With r2SCAN, we obtain for the Al18Mg3Ti2(110) surface in No. 227 (terminated by 1.5 Al (out of 5 Al), with a half layer of MgTi, 2 Al, 3.5 Al (out of 5 Al) and Mg2TiAl4 beneath) a mean in-plane tensile surface stress of 1.2 N/m. With r2SCAN, we obtain for a dilute B solute on Ge's site in ZrGe2 in Cmcm (remark: with a chemical potential of -0.13 eV for the replaced atom) an impurity solution energy relative to its pure element of 0.70 eV.